Simulation summary

crystal; case; theory; remark; ¹¹⁵In nuclear quadrupole coupling constant (C_Q) [MHz]
a-InGaZnO (In:Ga:Zn = 1:1:4); In atom (bonded to 5 O at 2.05 to 2.23 Å), pristine, quenched model 3; LAK on r2SCAN geometries; "such values missed their lab check, which had only other elements; a learned potential made the glass; the sign means little, as η is near 1"; 243